compound & space group & system & theory & energy of formation [eV per atom] \\
\hline
GaAlSeS & P3m1 & 2D sheet, 1-layer slab & r²SCAN+D3(BJ) & -0.82 \\